Computed values

| Compound | Space group | Case | Method | Remark | E_b to the dislocation (q = -1, E_b > 0 attractive) [eV] |
|---|---|---|---|---|---|
| Si | Fd-3m | Ga on Si's site at the 30° Shockley partial, Burgers vector 1/6⟨112⟩, line along ⟨110⟩, glide plane (111), core structure: glide set, with its core atoms paired along the line, one defect per 15.4 Å of line | HSE06 on r2SCAN geometries | the same calculation in r2SCAN missed its lab check | 0.27 |